Computed values

Compound; Symmetry; Case; Method; Result
magnesium oxide; No. 225; lattice O atom given an initial recoil energy, T = 0 K, 184 atoms, CN = 6 (Mg), initial velocity along [-0.38 0.53 1], 33° off the PKA→bonded neighbor vector, impact parameter b = 1.1 Å to Mg 1.8 Å ahead; r²SCAN molecular dynamics; "maximum PKA displacement at a recoil energy of 11.9 eV 1.36 Å; maximum PKA displacement at a recoil energy of 17.2 eV 1.76 Å; maximum PKA displacement at a recoil energy of 20.6 eV 1.99 Å; maximum PKA displacement at a recoil energy of 24.8 eV 2.26 Å; maximum PKA displacement at a recoil energy of 29.7 eV 2.92 Å; maximum PKA displacement at a recoil energy of 32.6 eV 3.31 Å"
silicon nitride; -; lattice N atom given an initial recoil energy, 182-atom β-Si3N4 cell at 0 K, struck atom outside the threefold axes with 3 bonds to Si, momentum tilted approx. 3° from [0001] and 34° from the direction of a bonded neighbour, N atom at forward distance 2.9 Å and lateral offset 0.1 Å; r²SCAN molecular dynamics; "maximum PKA displacement at a recoil energy of 11.9 eV 1.14 Å; maximum PKA displacement at a recoil energy of 14.3 eV 1.36 Å; maximum PKA displacement at a recoil energy of 17.2 eV 1.64 Å; maximum PKA displacement at a recoil energy of 18.8 eV 1.80 Å; maximum PKA displacement at a recoil energy of 20.6 eV 1.97 Å; maximum PKA displacement at a recoil energy of 24.8 eV 2.33 Å"
alumina; -; lattice O atom given an initial recoil energy, corundum lattice, 190-atom box at 0 K, struck atom with 4 bonds to Al, knock-on direction tilted roughly 3° from [-1010], 48° from heading straight at a bonded atom, O atom 2.5 Å ahead lying 0.1 Å off the initial line of flight; r²SCAN molecular dynamics; "maximum PKA displacement at a recoil energy of 11.9 eV 1.09 Å; maximum PKA displacement at a recoil energy of 17.2 eV 1.40 Å; maximum PKA displacement at a recoil energy of 20.6 eV 1.71 Å; maximum PKA displacement at a recoil energy of 22.6 eV 2.43 Å; maximum PKA displacement at a recoil energy of 24.8 eV 2.69 Å"
SiGe; No. 216; lattice Ge atom given an initial recoil energy, 4-fold coordinated by Si, 144 atoms in the cell, 0 K, knock-on direction ≈3° from [-1-1-1] and 3° from an outward bond vector, Si atom 2.4 Å ahead and 0.1 Å off that line; r²SCAN molecular dynamics; "maximum PKA displacement at a recoil energy of 6.91 eV 1.41 Å; maximum PKA displacement at a recoil energy of 8.29 eV 1.96 Å; maximum PKA displacement at a recoil energy of 9.95 eV 2.21 Å; maximum PKA displacement at a recoil energy of 10.9 eV 1.38 Å; maximum PKA displacement at a recoil energy of 11.9 eV 1.94 Å"
silicon; No. 227; lattice Si atom given an initial recoil energy, T = 0 K, 144 atoms, CN = 4 (Si), initial velocity along [0.33 0.32 1], 30° off the PKA→bonded neighbor vector, impact parameter b = 1.2 Å to Si 2.0 Å ahead; r²SCAN molecular dynamics; "maximum PKA displacement at a recoil energy of 6.91 eV 1.09 Å; maximum PKA displacement at a recoil energy of 9.95 eV 1.58 Å; maximum PKA displacement at a recoil energy of 11.9 eV 2.68 Å; maximum PKA displacement at a recoil energy of 14.3 eV 3.14 Å; maximum PKA displacement at a recoil energy of 17.2 eV 3.48 Å; maximum PKA displacement at a recoil energy of 20.6 eV 3.79 Å"